Task: estimate the r²SCAN+rVV10 result for orthorhombic CrGd$_8$Te$_{13}$Cl (Cmc2$_1$).
Answer: enthalpy of formation -1.6 eV per atom